| crystal | symmetry | case | method | remark | result |
|---|---|---|---|---|---|
| GeSi3 | P-4m2 | Pt_Ge, chemically ordered alloy, elemental reservoirs (Δμ_i = 0 for all species) | rev-vdW-DF2 with HSE06 band edges | not checked against measurements | defect formation energy E^f for a mid-gap Fermi level 0.09 eV; q minimizing the formation energy E_f(q) at E_F = E_g/2 above the VBM 0.00 e |
| Si-terminated NiSi2(111) with an adlayer of I atoms | - | surface cell area 1.15 nm² | rev-vdW-DF2 | - | work function at a coverage of 6.1 per nm² 5.10 eV; q_Bader per adsorbate (average, 6.1 nm⁻²) -0.38 e; work function at a coverage of 6.9 per nm² 4.98 eV; q_Bader per adsorbate (average, 6.9 nm⁻²) -0.39 e; work function at a coverage of 7.8 per nm² 4.91 eV; q_Bader per adsorbate (average, 7.8 nm⁻²) -0.38 e |
| hydrogen transfer from adsorbed SiHOH to the Si-terminated (10-11) surface of hexagonal MoSi2 to form adsorbed SiOH | - | - | optB88-vdW//rev-vdW-DF2 | the same calculation in rev-vdW-DF2 missed its lab check; the saddle has no imaginary mode on a rigid slab | barrier height from the adsorbed reactant to the transition state 0.29 eV |
| TiSi2 | Fddd | C54 structure, axes b < a < c, in compression along [010], other stresses relaxed | DFT (r2SCAN) | past the first instability in r2SCAN | strain energy at 14% compressive strain 352.2 meV per atom; strain energy at 14.6% compressive strain 383.9 meV per atom; strain energy at 15.3% compressive strain 421.7 meV per atom; strain energy at 15.6% compressive strain 440.6 meV per atom; strain energy at 16% compressive strain 459.2 meV per atom |
| Ga-Zn-O in the amorphous phase (Ga:Zn at. ratio 5:1) | - | O atom (bonded to 3 Ga; 3.71 Å from the defect) at interstitial H (charge -1; as a hydroxyl; nearest metals Ga at 2.3 Å, Zn at 2.4 Å, Ga at 2.5 Å, Ga at 2.6 Å and Ga at 2.7 Å) | LAK on r2SCAN geometries | such values missed their lab check; a learned potential made the glass; metals trap two of the electrons, and in HSE06 such forms are almost never as stable as charge +1; includes a lasting rearrangement of the glass | ¹⁷O quadrupole coupling C_Q (eQV_zz/h) 5.24 MHz |
| gas-phase reaction Sb(NCO)3 → Sb(NCO)2 + NCO | - | - | a collision-limit estimate on ωB97M-V//PBE0-D3(BJ) | not checked against measurements | log10 k_∞ (s⁻¹), upper bound, 200 °C -17.8; log10 k_∞ (s⁻¹), upper bound, 300 °C -11.5; log10 k_∞ (s⁻¹), upper bound, 400 °C -7.0 |
| (001)-oriented anatase TiO2 after surface hydroxylation (4.7 × 10¹⁴ terminal OH groups/cm²) | - | surface Ti atom (bonded to 5 O, and to O of the adsorbate; 1.5 Å below the adsorbate-free surface's top heavy atom) beside the adsorbed product of the step O-Ti(OiPr)3* + H2O → O-Ti(OH)(OiPr)2* + iPrOH (earlier: Ti(OiPr)4 binds at O-H and loses OiPr as iPrOH), adsorbed at an areal density of 0.78/nm² | r2SCAN ΔSCF on r2SCAN+rVV10 geometries | its lab check passed, but had no case like this; the real surface's full reconstruction is left out; the product may have lower forms; less sure for a transition metal in a compound | XPS chemical shift of Ti 2p3/2 from the substrate component -0.21 eV; initial-state part of BE(Ti 2p3/2) − BE(substrate Ti 2p3/2) -0.28 eV; Ti 2p3/2 final-state shift vs. the substrate line 0.07 eV |
| SrPd5 | P6/mmm | no grain boundaries, completely diffuse surface scattering, orientation average | PBEsol + a Boltzmann size-effect model | not checked against measurements; its bulk resistivity comes from a calculation that missed its lab check | 295 K resistivity of a 5 nm-thick film 29.3 μΩ-cm; 295 K resistivity of a 10 nm-thick film 23.7 μΩ-cm; 295 K resistivity of a 20 nm-thick film 20.9 μΩ-cm; 295 K resistivity of a 50 nm-thick film 19.2 μΩ-cm |
| Si(110), with one H on each top Si atom | - | etch step (*Si)(*SiH)2SiH + CF2(g) → (*Si)(*SiH)SiH-CF2-*SiH (CF2 inserting into the Si-Si chain bond), 1.25 nm² cell | RPBE//r2SCAN+rVV10 | not checked against measurements | pre-reaction adsorption energy (negative = favorable) 0.09 eV; reaction energy ΔE_r (product relative to isolated reactants) -0.79 eV |
| 3-atom Ru nucleus on a substrate-free MoS2 monolayer with one S vacancy for every 16 top S sites | - | most stable configuration found, no reaction with the surface | r2SCAN+rVV10 | this method missed its lab check; each separated part has a vacancy of its own | energy per atom to break the cluster up completely into isolated adatoms on the surface -0.47 eV; energy required to detach a single atom from the cluster onto the bare surface as an isolated adatom -0.28 eV |
| Janus 2H WSSe monolayer (no substrate) with substitutional Cl_S | - | - | r2SCAN+rVV10 + SOC | such values missed their lab check | charge-state transition level (+1/0) referenced to the VBM 1.05 eV; charge-state transition level (+1/0) under the CBM 0.53 eV; (+1/0) charge transition level relative to the vacuum level -4.38 eV; charge-state transition level (0/-1) referenced to the VBM 1.82 eV; charge-state transition level (0/-1) under the CBM -0.25 eV; (0/-1) charge transition level relative to the vacuum level -3.60 eV |
| IrAl | Pm-3m | substitutional W on the Al sublattice at an anti-phase boundary on (110), R = 1/2[1-11], after in-plane sliding away from the ideal structure | PBEsol on r2SCAN geometries | not checked against measurements; the reference site may not be converged | segregation energy at the site closest to the fault plane (negative = bound) -1.717 eV |
| the aqueous equilibrium CH4N5⁺ ⇌ CH3N5 + H⁺ | - | ligand, in any protonation state: 5-aminotetrazolate | ωB97M-V/SMD//B3LYP-D4 with 12 explicit outer waters plus a DLPNO-CCSD(T) correction found without them | the method's mean absolute error on like measurements is 1.0 log units; a structure keeps a stray imaginary mode | pKa (25 °C) -0.5 |
| gaseous GaMe2(CH2Ph)⁺ | - | doublet, cation of: (benzyl)dimethylgallium | ωB97X-D3(BJ) | - | min. Ga-C distance (centre to ligand) 1.932 Å; max. central atom-ligand distance d(Ga-C) 2.257 Å; minimum C-Ga-C angle 107 degrees; largest C–Ga–C bond angle 145 degrees |
| scission of surface-bound SiH2SiH2 to 2 surface SiH2 on the silicon-terminated (112) facet of tetragonal WSi2 | - | - | RPBE//rev-vdW-DF2 | - | barrier height from the adsorbed reactant to the transition state 1.04 eV |
| the aqueous cleavage of the Si-O bond of Si(OSiH3)2F-OSiH3 (a cluster model of SiO2) by H3PO4 | - | 3 further explicit waters, etchant at 1 mol/L, associative path | PBE0-D3(BJ)/SMD//B3LYP-D4 | this method missed its lab check; the change with temperature is unreliable | lg(k/s⁻¹) per bond from Eyring theory at 80 °C and c(etchant) = 1 mol/L 2.4; lg(k/s⁻¹) per bond from Eyring theory at 160 °C and c(etchant) = 1 mol/L 2.3 |
| gas-phase ion-pair formation e⁻ + SiF2(NEtMe) → SiF2⁻ + NEtMe⁺ (rearranged) + e⁻ | - | - | PBE0-D3(BJ)//ωB97X-D3(BJ) | not checked against measurements | thermochemical threshold E_th(0 K) 6.91 eV |
| gas-phase reaction OCHNCO → HCO + NCO | - | - | a collision-limit estimate on PBE0-D3(BJ) with Lindemann falloff | not checked against measurements | log10(k_max / s⁻¹) at 300 °C in 100 Pa N2, with k_max an upper bound on the rate constant -19.8 |
| zincblende GaP | - | Ni_Ga, μ_i = μ_i(pure element) for every species | hybrid DFT (HSE06) | a hybrid suits this metal reservoir poorly; not checked against measurements | defect formation energy E^f for a mid-gap Fermi level 0.93 eV; q minimizing the formation energy E_f(q) at E_F = E_g/2 above the VBM -1 e; E_f(q = 0, E_F = E_VBM) 1.66 eV; E_f(q = -1, E_F = E_VBM) 2.06 eV; E_f(q = -2, E_F = E_VBM) 3.74 eV |
| reaction N2* → 2 N* on Hf/N-terminated HfN(100) | - | - | rev-vdW-DF2 | not checked against measurements; the program warned about an electronic state | reaction energy at infinite separation of the adsorbed species 1.44 eV |
| a-InGaZnO (In:Ga:Zn = 3:1:2) | - | O atom (bonded to 2 In, 1 Ga and 1 Zn; 3.33 Å from the defect) at interstitial H (charge +1; as a hydroxyl; nearest metals In at 2.5 Å, Zn at 2.5 Å, Zn at 2.5 Å, Ga at 2.7 Å and Ga at 3.0 Å) | DFT (r2SCAN) | such values missed their lab check; a learned potential made the glass | ¹⁷O quadrupole coupling C_Q (eQV_zz/h) 2.31 MHz; asymmetry parameter of the nuclear quadrupole interaction 0.74 |
| zincblende InAs | F-43m | P_i, dopant-favourable growth limit, μ_P − μ_P(elemental) = 0 eV | r2SCAN+rVV10 with HSE06 band edges | a lower state may be missing; not checked against measurements | E_f(q = +1, E_F = E_VBM) 2.16 eV; E_f(q = -1, E_F = E_VBM) 3.76 eV; defect formation energy E^f for a mid-gap Fermi level 2.37 eV |
| a-HfO2 (6.7 OH/nm²) | - | reaction [C2H5O]* + HfCp(NMe2)3 → NMe2* + [C2H5O]Hf(C5H5)(NMe2)2 (HfCp(NMe2)3 = (cyclopentadienyl)tris(dimethylamido)hafnium) at a full inhibitor layer of ethanol (bound by EtOH + OH* → C2H5O* + H2O; 5.9 per nm²), less one molecule per cell,, 1.19 nm² supercell | rev-vdW-DF2//r2SCAN+rVV10 | not checked against measurements; in the adsorbed product the ligand only bridges to the surface; one patch of a glass that a learned potential made | reaction energy to the adsorbed products, relative to the separated reactants 1.97 eV |
| the reaction CH3C(O)2CHC(CH3)O* → acac* + O* on Co(0001) | - | acac: acetylacetonate | RPBE//rev-vdW-DF2 | not checked against measurements | reaction energy at infinite separation of the adsorbed species -0.77 eV |
| rhombohedral InSe | - | Si_i | r2SCAN+rVV10 | - | Bader charge of the Si atom in charge state +2 0.86 e; Bader charge of the Si atom in charge state 0 0.02 e |
| a rearranged form of hydroxylated hexagonal La2O3(0001), with OH, after replacing 0.8 OH per nm² by Cl | - | 1.20 nm² cell | r2SCAN+rVV10 | - | Q_Bader (mean) of added Cl bound to 3 La -0.81 e; ⟨d(Cl–La)⟩ for added Cl bonded to 3 La 3.162 Å |
| isolated system of one neutral nickel atom and one neutral tungsten atom | - | sign convention: + for a positive W end, state: lowest found | scalar-relativistic r2SCAN | - | permanent dipole moment (PDM) at R = 0.35 Å -2.08 D; permanent dipole moment (PDM) at R = 0.4 Å 0.51 D; permanent dipole moment (PDM) at R = 0.45 Å 0.47 D; permanent dipole moment (PDM) at R = 0.5 Å 0.44 D; permanent dipole moment (PDM) at R = 0.6 Å 4.88 D; permanent dipole moment (PDM) at R = 0.7 Å 2.47 D |
| Pd | Fm-3m | N bound to a monovacancy, N in 5-fold Pd coordination | PBEsol on rescaled r2SCAN geometries | not checked against measurements; run without spin, though r2SCAN would give the crystal moments | binding energy of interstitial nitrogen to the vacancy excluding ZPE (positive for attraction) 0.39 eV; energy released when the vacancy captures an interstitial N atom (positive if exothermic, with r²SCAN zero-point correction) 0.37 eV |
| hafnon (HfSiO4) | - | La_Si | DFT (r2SCAN) | - | shortest La–O bond length, q = +3 2.05 Å; off-center displacement of La (charge state +3) 1.21 Å; shortest La–O bond length, q = +1 2.12 Å; off-center displacement of La (charge state +1) 0.72 Å; shortest La–O bond length, q = 0 2.11 Å; off-center displacement of La (charge state 0) 0.69 Å |
| Pd2Si | P-62m | 0.2 at% Pd above stoichiometry | RPBE + dilute-defect thermodynamics | the same calculation in r2SCAN missed its lab check on diffusion in compounds; a lower path may exist; the crystal distorts easily, so it may depend on the cell | Arrhenius activation energy of D_c for the Si antisite-vacancy pair at 300 °C, including defect formation and migration 5.32 eV |
| a-InGaZnO (In:Ga:Zn = 2:2:1) | - | Zn atom (bonded to 4 O at 1.89 to 2.08 Å), pristine, quenched model 2 | LAK on r2SCAN geometries | such values missed their lab check; a learned potential made the glass | ⁶⁷Zn quadrupole coupling constant (C_Q) 23.4 MHz |
| transition state in the aqueous cleavage of the Si-C bond of Si(OH)3-CH=CH2 (a cluster model of a low-k film, as made or after a plasma) by water | - | 3 further explicit waters, in pure water, direct path with no adduct; at this point: Si-O forms, Si-C breaks and 4 H transfers | ωB97M-V/SMD//B3LYP-D4 | - | bond order (Wiberg) of the Si–C linkage to the departing fragment 0.43; intrinsic atomic orbital (IAO) charge on the Si center 1.80 e; IAO partial charge of the leaving carbon atom -0.62 e; Wiberg bond order of the Si–O bond being formed 0.57 |